Q: What does harmonic transition-state theory on rev-vdW-DF2 give for the dissociation of adsorbed SiH₃CH₃ into adsorbed CH₃ and SiH₃ on Si-terminated TaSi₂(101̄2) with 6.5 preadsorbed I atoms per nm² (A = 1.53 nm²) (remark: this method missed its lab check on clean surfaces' barriers; the surface itself rearranges; the layer rearranges into a higher form than its reference, and a lower one may exist; an adsorbed state may be short-lived; the barrier may be far too high, as the path may not begin at the reactant's lowest pose; the search may have missed a lower arrangement of the layer; only an estimate, as no saddle converged)?
A: The log10 of the reverse rate coefficient in s⁻¹ per surface site at 300 °C, for unit coverages of the reacting species is 8.6.

Task: estimate the rev-vdW-DF2 result for the reaction Rh(hfac)(CO)2* → Rh(CO)2* + hfac* on Rh(211) precovered with 5.6 NH per nm² (1.78 nm² cell, hfac: hexafluoroacetylacetonate) (remark: a lower path may have been missed; DFT didn't follow the whole path).
Answer: length of the breaking Rh-O bond in the transition state 2.71 angstrom, magnitude of the TS imaginary frequency with the slab atoms held fixed 21 cm-1, q_ads(TS), net Bader charge -1.01 e and ZPE correction to the forward barrier 0.01 eV

Task: estimate the PBEsol result for Fe(In) in ZnInGaO₄ (IGZO) (R3m) (ordered structure, charge state +1, 4 unpaired electrons) (remark: its small supercell probably lowers the symmetry).
Answer: shortest Fe–O interatomic distance 1.90 angstrom, radial force constant of the shortest Fe–O pair 5.1 eV/Å², distance between Fe and its 2nd closest neighboring O atom 1.91 angstrom, k_stretch(Fe–O) for the 2nd closest O atom to Fe 4.3 eV/Å², Fe–O distance (3rd nearest O atom) 1.93 angstrom and Fe–O bond-stretching force constant k (3rd closest O atom) 3.5 eV/Å²

Q: What does rev-vdW-DF2//r²SCAN+rVV10 give for the etch step (*Ge)SiHCl2 + H2O(g) → *GeH + SiHCl2(OH)(g) (H2O breaking the last Si-Ge back bond) on (111)-oriented germanium in which every top surface atom carries one H atom (in-plane cell area of 1.25 nm²) (remark: r2SCAN+rVV10 missed its lab check on barriers)?
A: The barrier height ΔE‡ above the adsorbed pre-reaction complex is 1.20 eV, the transition-state energy minus the sum of the isolated reactant energies is 1.02 eV, the backward activation energy E_a,b (adsorbed products as reference) is 1.71 eV and the max(E_later − E_earlier) over all pairs of states on the reaction pathway, desorption included is 1.20 eV.

Q: What does r²SCAN molecular dynamics give for the recoil ejection of Cu from the surface of initially clean Cu(111) with 6.1 F atoms added per nm² (out-of-plane outward kick to Cu, recoil energy 5.739 eV, surface bonds 9 Cu-Cu and 1 Cu-F, 1.44 Å below the highest atom, 0.66 nm² cell, T 0 K, one MD run) (remark: may be off, as the trajectory didn't conserve energy well)?
A: The elevation of Cu relative to its starting height at an elapsed time of 14.01 fs is 0.57 angstrom, the elevation of Cu relative to its starting height at an elapsed time of 25.89 fs is 1.01 angstrom, the elevation of Cu relative to its starting height at an elapsed time of 41.42 fs is 1.54 angstrom, the elevation of Cu relative to its starting height at an elapsed time of 58.59 fs is 2.07 angstrom, the elevation of Cu relative to its starting height at an elapsed time of 74.61 fs is 2.50 angstrom and the elevation of Cu relative to its starting height at an elapsed time of 97.49 fs is 3.04 angstrom.

Task: estimate the G0W0@ωB97X-D3(BJ)//ωB97X-D3(BJ) result for gaseous GaH2(SiMe3) (name: dihydrido(trimethylsilyl)gallium) (remark: not checked against measurements).
Answer: ionization energy of occupied level 8, counted from the highest, degenerate levels grouped 16.1 eV, ionization energy of occupied level 9, counted from the highest, degenerate levels grouped 22.1 eV, ionization energy of occupied level 10, counted from the highest, degenerate levels grouped 23.0 eV and ionization energy of occupied level 11, counted from the highest, degenerate levels grouped 25.8 eV

Q: What does HSE06 on r²SCAN geometries give for an In atom (bonded to 5 O; to 6 O without the defect; 2.66 Å from the defect) at interstitial H (charge -1; as a hydroxyl; nearest metals In at 2.5 Å, In at 2.5 Å, Zn at 2.5 Å, In at 2.6 Å and In at 2.7 Å) in amorphous In-Ga-Zn oxide (In:Ga:Zn = 5:1:3) (remark: such values missed their lab check, which had only other elements; a learned potential made the glass; it may ionize in a larger cell; metals trap two of the electrons, and in HSE06 such forms are almost never as stable as charge +1; includes a lasting rearrangement of the glass)?
A: The ¹¹⁵In nuclear quadrupole coupling constant (C_Q) is -170 MHz.

Task: estimate the LAK on r²SCAN geometries result for an O atom (bonded to 3 In at 2.09 to 2.21 Å) (the higher in coupling of 2 such) in amorphous oxide with a metal composition of In:Ga:Zn = 10:1:1 (quenched, defect-free, sample ID 5) (remark: such values missed their lab check; a learned potential made the glass).
Answer: ¹⁷O quadrupolar coupling constant C_Q 4.43 MHz

Task: estimate the HISS result for the V(N)-V(Al) associate in AlN (aluminium nitride) (net spin moment: 1 μB for charge +1, 0 μB for charge 0, metastable defect configuration for charge 0) (remark: such barriers missed their lab check, and real ones can be far lower).
Answer: Marcus barrier height for hole trapping at the defect with charge 0 0.49 eV

Q: What does r²SCAN ΔSCF on r²SCAN+rVV10 geometries give for a C atom (bonded to 3 H and C; one of 4 alike) of intact adsorbed Hf(NEtMe)4 on bare NiSi(010), in the setting Pnma, whose b is the shortest axis (coverage 0.44 per nm²) (remark: its lab check passed, but had no case like this; the thin slab distorts; the surface is metastable, as it has a lower form; a charge-transfer final state, so the main line may lie higher)?
A: The C 1s BE (vs. E_F, one-point calibration to experiment) is 286.06 eV.

Task: estimate the r²SCAN result for oxygen trapped by the nitrogen vacancy in Ti₂CN (I4₁/amd) (remark: not checked against measurements; the lowest interstitial has a host atom off its site, which may take a high barrier to reach; in the undisturbed crystal it would dissolve less, bind to vacancies much more strongly and perhaps move faster).
Answer: log10 of the vacancy-to-host-atom ratio at which half of the oxygen is trapped at 100 °C -76.4, log10 of the vacancy-to-host-atom ratio at which half of the oxygen is trapped at 400 °C -42.2 and log10 of the vacancy-to-host-atom ratio at which half of the oxygen is trapped at 800 °C -26.4

Task: estimate the PW6B95-D3(BJ)//ωB97X-D3(BJ) result for the vapor-phase ligand metathesis of SiH₂(CH₃)₂ with AlH₃ giving SiH₃CH₃ and AlH₂(CH₃) (remark: not checked against measurements).
Answer: enthalpy of reaction at 298 K -2.4 kJ/mol

Q: What does optB88-vdW//rev-vdW-DF2 give for the dissociation of adsorbed SiH₃N(CH₃)₂ into adsorbed N(CH₃)₂ and SiH₃ on Si-terminated NbSi₂(101̄2) with 5.2 preadsorbed I atoms per nm² (A = 1.53 nm²) (remark: the same calculation in rev-vdW-DF2 missed its lab check on clean surfaces' barriers; the layer rearranges into a higher form than its reference, and a lower one may exist; it binds differently on the clean surface; further bonds break past the saddle)?
A: The coverage-induced shift of the transition-state energy from its clean-surface value, both relative to the gas phase is 2.02 eV.

Task: estimate the ωB97X-D3(BJ) result for the product complex of the gas-phase abstraction Ti(CH3)Cl3 + SiH3 → Ti(CH3)Cl2 + SiH3Cl (doublet).
Answer: Ti–Cl separation for the bond that undergoes scission in the reaction 2.49 angstrom, Mayer bond order (MBO) of the Ti–Cl bond cleaved during the reaction 0.40, silicon–chlorine distance for the bond that the reaction forms 2.12 angstrom and Si-Cl Mayer bond order (bond formed by the reaction) 0.90

Task: estimate the r²SCAN with semicore states result for an O atom (bonded to 3 Ga at 1.84 to 1.92 Å) in amorphous Ga-Zn oxide (Ga:Zn = 1:2) (defect-free, quenched sample 7) (remark: such values missed their lab check; a learned potential made the glass).
Answer: ¹⁷O quadrupolar coupling constant C_Q 5.75 MHz

Q: What does ωB97M-V/SMD//B3LYP-D4 with 12 explicit outer waters give for the reaction [WO₄]²⁻ + C₇H₆O₃ ⇌ [WO₂(C₇H₄O₃)(OH)₂]²⁻ in aqueous solution (ligand, in any protonation state: salicylate) (remark: not checked against measurements, and ωB97M-V/SMD's mean absolute error on binding constants is 2.5 log units)?
A: The logarithm of the equilibrium constant (log_10 K) at 25 °C is 6.3 and the standard reaction Gibbs energy at 25 °C is -36.0 kJ/mol.